Calculated properties

| Formula | Symmetry | Theory | Result |
|---|---|---|---|
| Ni$_8$As$_2$P | No. 71 | r2SCAN meta-GGA | mean Bader charge (Ni) 0.10 e; mean Bader charge (As) -0.23 e; mean Bader charge (P) -0.32 e |
| Sc2Fe5SnB2 | P4/mbm | r2SCAN meta-GGA | sizes of spin moments (with spin-orbit coupling, Fe) 2.26 μB |
| Sr$_2$Pt$_7$AlAs$_3$ | No. 119 | r2SCAN meta-GGA | absorption of a small sphere in water (400 to 700 nm) 19 μm²/μm³; absorption of a small sphere in water (700 to 1350 nm) 5.1 μm²/μm³ |
| PdPt$_{14}$Sn | No. 38 | r2SCAN meta-GGA | mean Bader basin volume (Pd) 14.1 Å³; mean Bader basin volume (Pt) 15.8 Å³; mean Bader basin volume (Sn) 13.1 Å³ |
| C2Cr2Mn | Cmcm, No. 63 | r2SCAN meta-GGA | log moment slope with log volume 2.77; hydrostatic bulk modulus 219 GPa |
| Cs2Mo4O13 | P-1 | r2SCAN meta-GGA | energy of formation -2.19 eV/atom |
| MnNbS$_4$ | No. 12 | r²SCAN+rVV10 | log moment slope with log volume 0.55; hydrostatic bulk modulus 32.6 GPa |
| Ca$_2$Ag$_2$Zn | No. 127 | r2SCAN meta-GGA | interband ε2 (3 eV) 3.1; interband ε2 (5 eV) 3.2 |